Computed values

## otherwise hydrogen-terminated Si(111) surface, band of the Si-Si stretch of SiH3 bonded to Si (mixed with the motion of the slab's own bonds; one mode per cell) at the reacting site after the step SiH4(g) → SiH3* + H* (at two neighbouring top atoms (bare Si and bare Si)), 1.2 nm² cell
rev-vdW-DF2 results
remark: not checked against measurements; the product may have lower forms
infrared intensity (per cell, field normal to the surface): 0.1 km/mol

## low-cristobalite SiO2(101) (single-silanol coverage: 4.9 nm⁻²), band of the twist of SiH2 bonded to I and O (mixed with the rock of SiH2 bonded to I and O; one mode per cell) at the reacting site before the step O-SiH2I* + H2O → O-SiH2(OH)* + HI (earlier: SiH2I2 binds at O-H and loses I as HI), 1.6 nm² cell
r2SCAN+rVV10 results
remark: not checked against measurements
infrared intensity (per cell, field normal to the surface): 7.1 km/mol